Calculated properties

| formula | symmetry | method | remark | effective electron mass mn* in the direction of largest mass [m0] |
|---|---|---|---|---|
| Bi4As2S3 | P-3m1, #164 | r²SCAN | or more | 50 |